Computed values

## monoclinic ordered CuIn₀.₁₂₅Ga₀.₈₇₅O₂(1 2 0) surface in C2/m
r²SCAN results
ionization potential (IP): 4.86 eV

## tetragonal ordered HgTe₀.₇₅Se₀.₂₅(0 0 1) surface in I-42m
r²SCAN results
remark: on the second side of (001), C next to Hg, H to Hg and Se
r²SCAN barrier height E_b for dissociative chemisorption of gaseous CH₄: 2.53 eV
r2SCAN activation energy for dissociation of adsorbed CH₄: 2.60 eV
TS energy for CH₄ bond scission calculated with the r2SCAN meta-GGA: 2.53 eV

## orthorhombic CoNd₂La(0 1 0) surface in Pnma
RPBE results
E_ads(O) from RPBE: -2.72 eV

## CdTe
HSE06 with spin-orbit coupling where it matters, at 300 K results
HSE06 density-of-states hole mass m_dh: 0.79 m_0